Computed values

Task: estimate the WC result for V₅Al [Cmmm].
Answer: density of states within about 0.4 eV of the Fermi level 1.111 states/eV per atom

Task: estimate the LDA result for D024 TiPt3 [P63/mmc].
Answer: density of states within about 0.4 eV of the Fermi level 0.566 states/eV per atom

Q: What does r²SCAN+D3(BJ) give for neutral V_Ag (site 2 of 4) in Sr₃MgAg₈ [Cm] (36-atom host supercell)?
A: The density of states within about 0.4 eV of the Fermi level is 0.467 states/eV per atom.

Task: estimate the MS-PBEl result for Ni substituting for Cr (site 1 of 2) in MoCrC2 [P-3m1] (1 in 8).
Answer: density of states within about 0.4 eV of the Fermi level 0.479 states/eV per atom

Task: estimate the HSE06 result for Sn_Si (site 2 of 2) in Ge₉Si₂C [P3m1] (site fraction 1/6).
Answer: density of states within about 0.4 eV of the Fermi level 0.059 states/eV per atom

Q: What does PBEsol give for a neutral Ga-on-Co antisite in Fe3Co4Ga [P4/mmm] (32-atom cell)?
A: The density of states within about 0.4 eV of the Fermi level is 0.754 states/eV per atom, the spin polarisation near the Fermi level is -49.12 %, the net spin moment of the cell is 54.52 μB and the largest spin moment on one atom is 2.766 μB.

Q: What does HSEsol give for ZrTiAs [I4/mmm]?
A: The density of states within about 0.4 eV of the Fermi level is 0.419 states/eV per atom.

Task: estimate the r²SCAN+SOC result for Ga_Si in IrNiSi [F4̄3m] (site fraction 1/8).
Answer: density of states within about 0.4 eV of the Fermi level 0.458 states/eV per atom

Q: What does LDA give for Au_Pd in ScPdP [P31m] (site fraction 1/9) (remark: doubtful: the average over energy may be far from the value at the Fermi level itself, and can even change the other way)?
A: The density of states within about 0.4 eV of the Fermi level is 0.236 states/eV per atom.

Q: What does r²SCAN give for neutral Baᵢ in Ba₃Pt₇Pd₂ [C2/m] (36-atom host supercell)?
A: The density of states within about 0.4 eV of the Fermi level is 0.469 states/eV per atom.

Q: What does HSE06 give for CuAl₇ [P1]?
A: The density of states within about 0.4 eV of the Fermi level is 0.299 states/eV per atom.

Task: estimate the BLYP result for In₂BiSe [C2/m].
Answer: density of states within about 0.4 eV of the Fermi level 0.365 states/eV per atom

Task: estimate the HISS result for Pd₂P [Fm3̄m].
Answer: density of states within about 0.4 eV of the Fermi level 0.512 states/eV per atom

Task: estimate the HSE06 result for URe3O12 [Im-3m].
Answer: density of states within about 0.4 eV of the Fermi level 0.294 states/eV per atom

Q: What does BEEF-vdW give for neutral V_Zn in TaRhCoZn [F4̄3m] (32-atom host supercell)?
A: The density of states within about 0.4 eV of the Fermi level is 0.623 states/eV per atom, the spin polarisation near the Fermi level is 27.52 %, the net spin moment of the cell is 5.185 μB and the largest spin moment on one atom is 0.699 μB.

Q: What does r²SCAN+SOC give for Nb_Te (site 2 of 2) in weberite-type Ag₂Te₂O₇ (site fraction 1/8)?
A: The density of states within about 0.4 eV of the Fermi level is 0.337 states/eV per atom.